First-principles data

Compound, System, Theory, Remark, m*_opt along a (rigid-band model of the undoped host at the same electron density) [m_0], Conductivity effective mass along b for the undoped host with rigid bands filled to the same electron concentration [m_0], "Optical effective mass for E ∥ c (pure host, rigid bands, equal electron count) [m_0]"
"MgZnO2:Ga (space group Pmc2₁) with Ga substituting 6.25% of Mg, [Ga_Mg] = 1.3×10²¹ cm⁻³", "ordered alloy, neutral dopants in a periodic supercell, undoped r2SCAN lattice parameters, without SOC", TASK on r2SCAN geometries, the same calculation in HSE06 missed its lab check, 0.502, 0.531, 0.513